ThSc (space group P4/mmm) / r2SCAN (remark: doubtful: the cell and its end members may not have kept one structure) / energy of mixing from Th and Sc in the Fm-3m structure -10.32 meV/atom